Simulation summary

According to r2SCAN+rVV10, LuAgSe2 in R-3m has a formation energy per atom of -1.3 eV atom⁻¹.

According to r2SCAN, Zr2Co3Sn in P-3m1 has a formation energy per atom of -0.4 eV atom⁻¹.

According to PBE, SrNpO4 in R-3m has a mass density of 7.77 g/cm³, an E_compound − E_competing phases of 11 meV per atom, an atomization energy per atom of 6.11 eV atom⁻¹ and a N(EF) of 0.88 per eV per atom.

According to r2SCAN+U, Na2CoF4 in Fd-3m has a mass density of 3.27 g/cm³ and an E_compound − E_competing phases of 62 meV per atom.

According to r2SCAN+rVV10, Cu2PdCl6 in C2/m has a mass density of 3.72 g/cm³, an E_compound − E_competing phases of 25 meV per atom and an atomization energy per atom of 3.04 eV atom⁻¹.

According to PBEsol, Mn9Be5Si13 in I4mm has a formation energy per atom of -0.5 eV atom⁻¹.

At the PBE level, CaGa4As4 in P-3m1 shows a formation energy per atom of -0.5 eV atom⁻¹.

According to HSE06, NbSeBr in P-1 has a calculated minimum direct band gap of 0.78 eV.